LiPb(11-20) (R-3m) with a PtSn2(111) (Fm-3m) overlayer; r²SCAN+rVV10; interface separation energy: 0.97 J m⁻²; minimum atom–atom distance between film and substrate: 2.77 Å; contact potential difference: 0.54 eV
Al incorporated on the Ga sublattice at the InAs-on-GaSb(001) interface, at a coverage of 1.33 × 10¹⁴ atoms cm⁻²; r2SCAN; segregation energy from bulk GaSb: -0.02 eV; band offset shift (InAs − GaSb): -0.01 eV
Ru(0001)/RuSi(110); r²SCAN+rVV10; work of interfacial separation per unit area: 4.88 J m⁻²; effective work of adhesion min(W_sep, 2γ_metal): 4.88 J m⁻²; contact angle θ: 60 °; vertical distance across the interface: 2.04 Å
CuInTe2(001) (I-42d) on an Al2O3(100) (C2/m) substrate; r²SCAN+rVV10 with HSE06 band edges; VBM of CuInTe2 relative to Al2O3: 2.31 eV; CBM of CuInTe2 relative to Al2O3: -3.49 eV